| Formula | System | Theory | Remark | Stable charge across the gap of InAs [e] |
|---|---|---|---|---|
| interstitial H near the interface of Al2O3 on In-terminated InAs(001) | 2.1 Å into the InAs from interface 2, the lower cation-terminated (001) face of InAs against Al2O3, bonded to 1 As at charge +1, bonded to 1 In at charge -1 | HSE06 | one site in one model; shallow levels aren't counted; includes a wider rearrangement of the stack | 1 |